DFT results

Sr2ZrPbO6 (Fm-3m) by r²SCAN -> calculated smallest valence-to-conduction band gap at the same k-point 3.300 eV